PBEsol ΔSCF on r²SCAN+rVV10 geometries gives an In atom (bonded to 3 C, and to 3 Cu of the surface) of intact adsorbed InCp on bare Cu(111) slab (at a coverage of 1.14/nm²) (remark: not checked against measurements) a core-level In 3d5/2 binding-energy shift (relative to In bonded to 5 C in gaseous InCp, after adding the adsorbate-free surface's work function) of -1.46 eV.
HSE06 ΔSCF on r²SCAN+rVV10 geometries gives an In atom (bonded to 3 Cl, and to 3 O of the surface) of intact adsorbed InCl3 on bare α-Al2O3 (0001) substrate (at a coverage of 0.73/nm²) (remark: not checked against measurements) an In 3d5/2 binding energy shift relative to In bonded to 3 Cl in gas-phase InCl3 of -2.06 eV.
PBEsol ΔSCF on r²SCAN+rVV10 geometries predicts that a surface In atom (bonded to 3 P, and to N of the adsorbate; 0.4 Å below the adsorbate-free surface's top heavy atom) beside the adsorbed product of the step Ti(NMe2)4 → Ti(NMe2)3* + NMe2* on bare InP(110) (coverage 0.68 per nm²) (remark: its lab check passed, but had no case like this; the product may have lower forms) has a XPS chemical shift of In 3d5/2 from the substrate component of -0.04 eV.
HSE06 ΔSCF on r²SCAN+rVV10 geometries gives an In atom (in C2H6In; bonded to 2 C, and to 2 O of the surface) of the adsorbed product of the step InMe3 → InMe2* + Me* on bare w-ZnO(10-10) (at a coverage of 0.75/nm²) (remark: not checked against measurements; the product may have lower forms) an In 3d5/2 core-level shift vs. In bonded to 3 C in gas-phase TMIn of -0.53 eV.
HSE06 ΔSCF on r²SCAN+rVV10 geometries gives a surface In atom (bonded to 5 O, and to F of the adsorbate; 0.9 Å below the adsorbate-free surface's top heavy atom) beside reacted WF6 (split into F5W (on In and O) and F (on In)) on clean bixbyite In2O3(111) surface (at a coverage of 0.56/nm²) (remark: its lab check passed, but had no case like this; other products may be lower) a XPS chemical shift of In 3d5/2 from the substrate component of -0.11 eV.
r²SCAN ΔSCF on r²SCAN+rVV10 geometries gives a surface In atom (bonded to 3 As, and to N of the adsorbate; level with the adsorbate-free surface's top heavy atom) beside the adsorbed product of the step SiH3(NiPr2) → SiH3* + NiPr2* on clean (110)-oriented InAs surface (at a coverage of 0.64/nm²) (remark: its lab check passed, but had no case like this; the product may have lower forms) a XPS chemical shift of In 3d5/2 from the substrate component of -0.25 eV, a ΔBE_initial(In 3d5/2) vs. substrate peak of -0.51 eV and a final-state component of the In 3d5/2 CLS (referenced to the substrate line) of 0.26 eV.